Compound & Space group & Theory & Logarithmic volume derivative of the magnetic moment & Hydrostatic bulk modulus [GPa] \\
\hline
V2Pd6Pt & C2/m & r²SCAN & 2.07 & 186 \\
V3MnGa2C2 & P3m1 & r²SCAN & 0.91 & 172 \\
Ca2FeIr4Si3 & P-4m2 & r²SCAN & 0.69 & 164 \\
LaMg2GaSi & I4mm & r²SCAN & 3.83 & 63.6 \\
Sr3Al2VO9 & P-3m1 & r²SCAN & -0.05 & 181 \\
Lu6Mn23 & Fm-3m & r²SCAN & 0.69 & 71.6 \\
Ti4AgIn5 & P4/mmm & r²SCAN & 6.28 & 88.9 \\
Mn6VO12 & R-3 & r2SCAN+U & 0.49 & 193 \\
TiCrNi6 & P-6m2 & r²SCAN & 1.40 & 204 \\
MnPd4PtAs & P4/mmm & r²SCAN & 0.20 & 169 \\
CoPt3 & I4/mmm & r²SCAN & 0.60 & 243 \\
Sr6AgGa & I4/mmm & r²SCAN & 0.10 & 18.0 \\
Fe7Ir & I4/mmm & r²SCAN & 0.49 & 198 \\
Sr2F5 & Ibam & r²SCAN & 0.06 & 73.0 \\
BaMgZn2Al & I-4m2 & r²SCAN & -0.37 & 43.8 \\
MnCu4In & P6_3mc & r²SCAN & 0.24 & 127 \\
CoIr5 & P-62m & r²SCAN & 1.16 & 338 \\
EuSi & Cmcm & r²SCAN & 0.02 & 54.0 \\
TiTaCo2 & P4/mmm & r²SCAN & 1.12 & 188 \\
La6RhAl2 & P-62m & r²SCAN & 5.49 & 35.7 \\
CoNi3 & Pmmn & r²SCAN & 0.63 & 220 \\
TiFeSi & P-62m & r²SCAN & 2.14 & 157 \\
La2Fe2Ge2C & C2/m & r²SCAN & 0.99 & 77.7 \\
VPd6Cu & P4/mmm & r²SCAN & 2.64 & 182 \\
Fe3Cr12S20 & P-1 & r²SCAN & 0.45 & 78.5 \\
Sr2NiIr3Ge4 & P-4m2 & r²SCAN & 2.45 & 125 \\
CmPd3 & Pm-3m & r²SCAN & 0.07 & 134 \\
V5W4Mn & P4/mmm & r²SCAN & 3.40 & 201 \\
TaV2Te6 & C2/m & r2SCAN+rVV10 & 0.47 & 27.8 \\
Ba4Zn & I4/mmm & r²SCAN & 0.23 & 11.2 \\
Sc3Al2 & P42/mnm & r²SCAN & 0.38 & 76.5 \\
MgMnGa2 & P4/mmm & r²SCAN & 0.57 & 70.7 \\